First-principles data

With HSE06 with spin–orbit coupling, we obtain for holes in SrWO4 (strontium tungstate) [No. 125] a S at carrier concentration 1e+18 cm⁻³ and T = 600 K of 853 μV K⁻¹, a S at carrier concentration 1e+19 cm⁻³ and T = 600 K of 655 μV K⁻¹, a S at carrier concentration 1e+20 cm⁻³ and T = 600 K of 456 μV K⁻¹ and a S at carrier concentration 1e+21 cm⁻³ and T = 600 K of 258 μV K⁻¹.
Calculations on conduction electrons in orthorhombic calcium chloride [No. 58] with HSE06 with spin–orbit coupling yield a S at carrier concentration 1e+18 cm⁻³ and T = 600 K of -600 μV K⁻¹, a S at carrier concentration 1e+19 cm⁻³ and T = 600 K of -403 μV K⁻¹, a S at carrier concentration 1e+20 cm⁻³ and T = 600 K of -220 μV K⁻¹ and a S at carrier concentration 1e+21 cm⁻³ and T = 600 K of -105 μV K⁻¹.
With r²SCAN with spin–orbit coupling, we obtain for conduction electrons in Bi3O6Sc [No. 14] a S at carrier concentration 1e+18 cm⁻³ and T = 600 K of -552 μV K⁻¹, a S at carrier concentration 1e+19 cm⁻³ and T = 600 K of -356 μV K⁻¹, a S at carrier concentration 1e+20 cm⁻³ and T = 600 K of -185 μV K⁻¹ and a S at carrier concentration 1e+21 cm⁻³ and T = 600 K of -112 μV K⁻¹.
With HSE06 with spin–orbit coupling, we obtain for electrons in AgZn2AlTe4 [I-42m] a S at carrier concentration 1e+18 cm⁻³ and T = 600 K of -335 μV K⁻¹, a S at carrier concentration 1e+19 cm⁻³ and T = 600 K of -160 μV K⁻¹ and a S at carrier concentration 1e+20 cm⁻³ and T = 600 K of -94 μV K⁻¹.
With r²SCAN with spin–orbit coupling, we obtain for holes in B4C (boron carbide) [No. 8] a S at carrier concentration 1e+18 cm⁻³ and T = 600 K of 547 μV K⁻¹, a S at carrier concentration 1e+19 cm⁻³ and T = 600 K of 352 μV K⁻¹, a S at carrier concentration 1e+20 cm⁻³ and T = 600 K of 185 μV K⁻¹ and a S at carrier concentration 1e+21 cm⁻³ and T = 600 K of 106 μV K⁻¹.
With HSE06 with spin–orbit coupling, we obtain for electrons in tetragonal LaOF [P4/nmm] a S at carrier concentration 1e+18 cm⁻³ and T = 600 K of -830 μV K⁻¹, a S at carrier concentration 1e+19 cm⁻³ and T = 600 K of -632 μV K⁻¹, a S at carrier concentration 1e+20 cm⁻³ and T = 600 K of -434 μV K⁻¹ and a S at carrier concentration 1e+21 cm⁻³ and T = 600 K of -235 μV K⁻¹.
Calculations on conduction electrons in In2O7P2 [No. 14] with r²SCAN with spin–orbit coupling yield a S at carrier concentration 1e+18 cm⁻³ and T = 600 K of -650 μV K⁻¹, a S at carrier concentration 1e+19 cm⁻³ and T = 600 K of -452 μV K⁻¹, a S at carrier concentration 1e+20 cm⁻³ and T = 600 K of -259 μV K⁻¹ and a S at carrier concentration 1e+21 cm⁻³ and T = 600 K of -89 μV K⁻¹.
With r²SCAN with spin–orbit coupling, we obtain for conduction electrons in Ba2CaWO6 (barium calcium tungstate) [No. 87] a S at carrier concentration 1e+18 cm⁻³ and T = 600 K of -692 μV K⁻¹, a S at carrier concentration 1e+19 cm⁻³ and T = 600 K of -494 μV K⁻¹, a S at carrier concentration 1e+20 cm⁻³ and T = 600 K of -300 μV K⁻¹ and a S at carrier concentration 1e+21 cm⁻³ and T = 600 K of -129 μV K⁻¹.
With HSE06 with spin–orbit coupling, we obtain for holes in CaBe2P2 [P-3m1] a S at carrier concentration 1e+18 cm⁻³ and T = 600 K of 532 μV K⁻¹, a S at carrier concentration 1e+19 cm⁻³ and T = 600 K of 336 μV K⁻¹, a S at carrier concentration 1e+20 cm⁻³ and T = 600 K of 157 μV K⁻¹ and a S at carrier concentration 1e+21 cm⁻³ and T = 600 K of 53 μV K⁻¹.
With r²SCAN with spin–orbit coupling, we obtain for electrons in Bi3ScO7 [C2221] (remark: The undoped crystal's own electrons and holes change the coefficient by 10 μV/K or more up to 10²⁰ per cm³ at 300 K, up to 10²¹ at 600 K and up to 10²¹ at 900 K, and the second set's often at heavier doping and lower temperature too. Those values hang on the overlap, and on giving electrons and holes the same relaxation time. r2SCAN can close a real gap. HSE06 gives these bands a gap of 0.12 eV) a S at carrier concentration 1e+18 cm⁻³ and T = 600 K of -41 μV K⁻¹, a S at carrier concentration 1e+19 cm⁻³ and T = 600 K of -43 μV K⁻¹, a S at carrier concentration 1e+20 cm⁻³ and T = 600 K of -63 μV K⁻¹ and a S at carrier concentration 1e+21 cm⁻³ and T = 600 K of -67 μV K⁻¹.
Calculations on holes in BaIn2F8 [C2/m] with r²SCAN with spin–orbit coupling (remark: The holes are so heavy that they may hop rather than move in bands, which the calculation assumes) yield a S at carrier concentration 1e+18 cm⁻³ and T = 600 K of 802 μV K⁻¹, a S at carrier concentration 1e+19 cm⁻³ and T = 600 K of 603 μV K⁻¹, a S at carrier concentration 1e+20 cm⁻³ and T = 600 K of 404 μV K⁻¹ and a S at carrier concentration 1e+21 cm⁻³ and T = 600 K of 202 μV K⁻¹.
Calculations on conduction electrons in AgReO4 (silver perrhenate) [No. 88] with HSE06 with spin–orbit coupling yield a S at carrier concentration 1e+18 cm⁻³ and T = 600 K of -666 μV K⁻¹, a S at carrier concentration 1e+19 cm⁻³ and T = 600 K of -468 μV K⁻¹, a S at carrier concentration 1e+20 cm⁻³ and T = 600 K of -273 μV K⁻¹ and a S at carrier concentration 1e+21 cm⁻³ and T = 600 K of -99 μV K⁻¹.
Calculations on conduction electrons in monoclinic double perovskite NbO6ScSr2 with r²SCAN with spin–orbit coupling yield a S at carrier concentration 1e+18 cm⁻³ and T = 600 K of -726 μV K⁻¹, a S at carrier concentration 1e+19 cm⁻³ and T = 600 K of -528 μV K⁻¹, a S at carrier concentration 1e+20 cm⁻³ and T = 600 K of -334 μV K⁻¹ and a S at carrier concentration 1e+21 cm⁻³ and T = 600 K of -152 μV K⁻¹.
With r²SCAN with spin–orbit coupling, we obtain for conduction electrons in CCs3O8V [No. 8] (remark: The electrons are so heavy that they may hop rather than move in bands, which the calculation assumes) a S at carrier concentration 1e+18 cm⁻³ and T = 600 K of -746 μV K⁻¹, a S at carrier concentration 1e+19 cm⁻³ and T = 600 K of -548 μV K⁻¹, a S at carrier concentration 1e+20 cm⁻³ and T = 600 K of -349 μV K⁻¹ and a S at carrier concentration 1e+21 cm⁻³ and T = 600 K of -146 μV K⁻¹.
Calculations on conduction electrons in Ga2Te5 (digallium pentatelluride) [No. 36] with HSE06 with spin–orbit coupling yield a S at carrier concentration 1e+18 cm⁻³ and T = 600 K of -610 μV K⁻¹, a S at carrier concentration 1e+19 cm⁻³ and T = 600 K of -412 μV K⁻¹, a S at carrier concentration 1e+20 cm⁻³ and T = 600 K of -215 μV K⁻¹ and a S at carrier concentration 1e+21 cm⁻³ and T = 600 K of -39 μV K⁻¹.
Calculations on holes in AgGaSnTe4 [I-4] with r²SCAN with spin–orbit coupling (remark: The undoped crystal's own electrons and holes change the coefficient by 10 μV/K or more up to 10¹⁹ per cm³ at 900 K, and the second set's often at heavier doping and lower temperature too. Those values hang on the gap, and on giving electrons and holes the same relaxation time. r2SCAN usually makes a gap too narrow. HSE06 gives these bands a gap of 0.96 eV) yield a S at carrier concentration 1e+18 cm⁻³ and T = 600 K of 489 μV K⁻¹, a S at carrier concentration 1e+19 cm⁻³ and T = 600 K of 310 μV K⁻¹, a S at carrier concentration 1e+20 cm⁻³ and T = 600 K of 175 μV K⁻¹ and a S at carrier concentration 1e+21 cm⁻³ and T = 600 K of 82 μV K⁻¹.
Calculations on holes in CaHfO8P2 [No. 12] with HSE06 with spin–orbit coupling yield a S at carrier concentration 1e+18 cm⁻³ and T = 600 K of 800 μV K⁻¹, a S at carrier concentration 1e+19 cm⁻³ and T = 600 K of 601 μV K⁻¹, a S at carrier concentration 1e+20 cm⁻³ and T = 600 K of 403 μV K⁻¹ and a S at carrier concentration 1e+21 cm⁻³ and T = 600 K of 201 μV K⁻¹.
With r²SCAN with spin–orbit coupling, we obtain for holes in B6O12SZn4 [No. 217] (remark: The holes are so heavy that they may hop rather than move in bands, which the calculation assumes) a S at carrier concentration 1e+18 cm⁻³ and T = 600 K of 898 μV K⁻¹, a S at carrier concentration 1e+19 cm⁻³ and T = 600 K of 700 μV K⁻¹, a S at carrier concentration 1e+20 cm⁻³ and T = 600 K of 501 μV K⁻¹ and a S at carrier concentration 1e+21 cm⁻³ and T = 600 K of 303 μV K⁻¹.
Calculations on holes in AuCs3Ge4 [No. 59] with r²SCAN with spin–orbit coupling (remark: The undoped crystal's own electrons and holes change the coefficient by 10 μV/K or more up to 10¹⁸ per cm³ at 900 K, and the second set's often at heavier doping and lower temperature too. Those values hang on the gap, and on giving electrons and holes the same relaxation time. r2SCAN usually makes a gap too narrow. HSE06 gives these bands a gap of 1.24 eV) yield a S at carrier concentration 1e+18 cm⁻³ and T = 600 K of 690 μV K⁻¹, a S at carrier concentration 1e+19 cm⁻³ and T = 600 K of 492 μV K⁻¹, a S at carrier concentration 1e+20 cm⁻³ and T = 600 K of 296 μV K⁻¹ and a S at carrier concentration 1e+21 cm⁻³ and T = 600 K of 122 μV K⁻¹.
Calculations on holes in natisite-type GeNa2O5Ti with HSE06 with spin–orbit coupling yield a S at carrier concentration 1e+18 cm⁻³ and T = 600 K of 739 μV K⁻¹, a S at carrier concentration 1e+19 cm⁻³ and T = 600 K of 540 μV K⁻¹, a S at carrier concentration 1e+20 cm⁻³ and T = 600 K of 342 μV K⁻¹ and a S at carrier concentration 1e+21 cm⁻³ and T = 600 K of 146 μV K⁻¹.
With r²SCAN with spin–orbit coupling, we obtain for holes in CuGaHg2Te4 [No. 121] (remark: The undoped crystal's own electrons and holes change the coefficient by 10 μV/K or more up to 10¹⁹ per cm³ at 300 K, up to 10¹⁹ at 600 K and up to 10²⁰ at 900 K, and the second set's often at heavier doping and lower temperature too. Those values, of which some even have their sign reversed, hang on the gap, and on giving electrons and holes the same relaxation time. r2SCAN usually makes a gap too narrow) a S at carrier concentration 1e+18 cm⁻³ and T = 600 K of -53 μV K⁻¹, a S at carrier concentration 1e+19 cm⁻³ and T = 600 K of 119 μV K⁻¹, a S at carrier concentration 1e+20 cm⁻³ and T = 600 K of 161 μV K⁻¹ and a S at carrier concentration 1e+21 cm⁻³ and T = 600 K of 60 μV K⁻¹.
With HSE06 with spin–orbit coupling, we obtain for conduction electrons in Al2Ge2Sr3 [No. 71] a S at carrier concentration 1e+18 cm⁻³ and T = 600 K of -3 μV K⁻¹, a S at carrier concentration 1e+19 cm⁻³ and T = 600 K of -3 μV K⁻¹, a S at carrier concentration 1e+20 cm⁻³ and T = 600 K of -3 μV K⁻¹ and a S at carrier concentration 1e+21 cm⁻³ and T = 600 K of -1 μV K⁻¹.
With HSE06 with spin–orbit coupling, we obtain for holes in Ba2(NO3)(OH)3 [P-62m] a S at carrier concentration 1e+18 cm⁻³ and T = 600 K of 734 μV K⁻¹, a S at carrier concentration 1e+19 cm⁻³ and T = 600 K of 536 μV K⁻¹, a S at carrier concentration 1e+20 cm⁻³ and T = 600 K of 344 μV K⁻¹ and a S at carrier concentration 1e+21 cm⁻³ and T = 600 K of 185 μV K⁻¹.
With HSE06 with spin–orbit coupling, we obtain for conduction electrons in SrSiF6 (strontium hexafluorosilicate) [No. 166] a S at carrier concentration 1e+18 cm⁻³ and T = 600 K of -495 μV K⁻¹, a S at carrier concentration 1e+19 cm⁻³ and T = 600 K of -300 μV K⁻¹ and a S at carrier concentration 1e+20 cm⁻³ and T = 600 K of -125 μV K⁻¹.
With r²SCAN with spin–orbit coupling, we obtain for holes in phenacite (beryllium silicate) a S at carrier concentration 1e+18 cm⁻³ and T = 600 K of 800 μV K⁻¹, a S at carrier concentration 1e+19 cm⁻³ and T = 600 K of 602 μV K⁻¹, a S at carrier concentration 1e+20 cm⁻³ and T = 600 K of 404 μV K⁻¹ and a S at carrier concentration 1e+21 cm⁻³ and T = 600 K of 210 μV K⁻¹.
Calculations on holes in C12H12CdN12 [No. 2] with r²SCAN with spin–orbit coupling (remark: The holes are so heavy that they may hop rather than move in bands, which the calculation assumes) yield a S at carrier concentration 1e+18 cm⁻³ and T = 600 K of 807 μV K⁻¹, a S at carrier concentration 1e+19 cm⁻³ and T = 600 K of 609 μV K⁻¹, a S at carrier concentration 1e+20 cm⁻³ and T = 600 K of 411 μV K⁻¹ and a S at carrier concentration 1e+21 cm⁻³ and T = 600 K of 219 μV K⁻¹.
Calculations on electrons in BaAg2GeSeS3 [P1] with r²SCAN with spin–orbit coupling (remark: The undoped crystal's own electrons and holes change the coefficient by 10 μV/K or more up to 10¹⁸ per cm³ at 900 K, and the second set's often at heavier doping and lower temperature too. Those values hang on the gap, and on giving electrons and holes the same relaxation time. r2SCAN usually makes a gap too narrow. HSE06 gives these bands a gap of 1.46 eV) yield a S at carrier concentration 1e+18 cm⁻³ and T = 600 K of -512 μV K⁻¹, a S at carrier concentration 1e+19 cm⁻³ and T = 600 K of -317 μV K⁻¹, a S at carrier concentration 1e+20 cm⁻³ and T = 600 K of -145 μV K⁻¹ and a S at carrier concentration 1e+21 cm⁻³ and T = 600 K of -56 μV K⁻¹.
Calculations on conduction electrons in Ga2InSb3 [No. 9] with HSE06 with spin–orbit coupling yield a S at carrier concentration 1e+18 cm⁻³ and T = 600 K of -192 μV K⁻¹, a S at carrier concentration 1e+19 cm⁻³ and T = 600 K of -144 μV K⁻¹ and a S at carrier concentration 1e+20 cm⁻³ and T = 600 K of -132 μV K⁻¹.
With r²SCAN with spin–orbit coupling, we obtain for holes in MgCdGe2As4 [I-4] (remark: The undoped crystal's own electrons and holes change the coefficient by 10 μV/K or more up to 10¹⁸ per cm³ at 900 K, and the second set's often at heavier doping and lower temperature too. Those values hang on the gap, and on giving electrons and holes the same relaxation time. r2SCAN usually makes a gap too narrow. HSE06 gives these bands a gap of 1.10 eV) a S at carrier concentration 1e+18 cm⁻³ and T = 600 K of 556 μV K⁻¹, a S at carrier concentration 1e+19 cm⁻³ and T = 600 K of 364 μV K⁻¹, a S at carrier concentration 1e+20 cm⁻³ and T = 600 K of 201 μV K⁻¹ and a S at carrier concentration 1e+21 cm⁻³ and T = 600 K of 86 μV K⁻¹.
Calculations on conduction electrons in alpha-gallium phosphate [No. 152] with HSE06 with spin–orbit coupling yield a S at carrier concentration 1e+18 cm⁻³ and T = 600 K of -494 μV K⁻¹, a S at carrier concentration 1e+19 cm⁻³ and T = 600 K of -298 μV K⁻¹ and a S at carrier concentration 1e+20 cm⁻³ and T = 600 K of -125 μV K⁻¹.
Calculations on electrons in Na2B12H12 [P21/c] with r²SCAN with spin–orbit coupling yield a S at carrier concentration 1e+18 cm⁻³ and T = 600 K of -507 μV K⁻¹, a S at carrier concentration 1e+19 cm⁻³ and T = 600 K of -311 μV K⁻¹ and a S at carrier concentration 1e+20 cm⁻³ and T = 600 K of -135 μV K⁻¹.
With HSE06 with spin–orbit coupling, we obtain for conduction electrons in skutterudite iridium triphosphide a S at carrier concentration 1e+18 cm⁻³ and T = 600 K of -711 μV K⁻¹, a S at carrier concentration 1e+19 cm⁻³ and T = 600 K of -519 μV K⁻¹, a S at carrier concentration 1e+20 cm⁻³ and T = 600 K of -322 μV K⁻¹ and a S at carrier concentration 1e+21 cm⁻³ and T = 600 K of -135 μV K⁻¹.